First-principles data

Within r2SCAN+rVV10 with HSE06 band edges, a hydrogen interstitial (H_i) in ordered Mg0.75Cd0.25Te (space group P-43m) (an ordered alloy, with the pure elements as reservoirs) (remark: a lower state may be missing; not checked against measurements) is found to have a formation energy with Fermi level in mid gap of 1.30 eV and a most stable charge with Fermi level in mid gap of 1 e.
Within r2SCAN with HSE06 band edges + a polaron self-interaction correction, strontium at the yttrium position (Sr_Y) in rhombohedral YOF (space group R-3m) (remark: a charge may not be stable; this method missed its lab check on levels) is found to have a zero phonon line (electron capture at charge 0) of 5.13 eV, a relaxation energy (electron capture at charge 0) of 1.26 eV, a mean phonon energy (electron capture at charge 0) of 44 meV, a lower bound on the Huang Rhys factor (electron capture at charge 0) of 28.4, a classical barrier to nonradiative capture (electron capture at charge 0) of 2.96 eV and an emission width at 300 K (electron capture at charge 0) of 0.67 eV.
Within LAK on r2SCAN geometries, an O atom (bonded to 1 In and 2 Ga; 2.97 Å from the defect) at an O vacancy (charge +2; the missing O was bonded to 2 In and 1 Ga; nearest metals Ga at 2.1 Å, In at 2.2 Å, In at 2.4 Å, Ga at 2.9 Å and Ga at 3.4 Å) in amorphous In-Ga oxide (In:Ga = 1:2) (remark: such values missed their lab check; a learned potential made the glass) is found to have a quadrupole coupling C_Q of ¹⁷O of 5.57 MHz.
Within DFT (r2SCAN), an added Ir atom in CoSi2 (space group Fm-3m) (having taken the site of one Co, which it pushed off) is found to have a distance from the Ir defect atom to the nearest Co site of the perfect lattice of 0.08 Å.